With DFT-LDA, we obtain for TlNaSeS2 (No. 9) (remark: doubtful: it includes the strain energy of another functional's geometry) an energy of mixing from NaTlS3 and NaTlSe3 in the Cm structure of 17.16 meV/atom.